DFT-r2SCAN run on MoCuO3 in P-6m2 finished: net moment = 0.00 μB/atom